Computed values

When the (10-11) rhombohedral GaIn2Sr4 surface in R-3m, rhombohedral (t_film = 4.8 Å) is calculated with r²SCAN+D4, the workfunction is 2.4 eV.

When the (100) tetragonal Zn2Au2Sr surface in I4/mmm, tetragonal (t_film = 6.3 Å) is calculated with r2SCAN, the workfunction is 3.6 eV.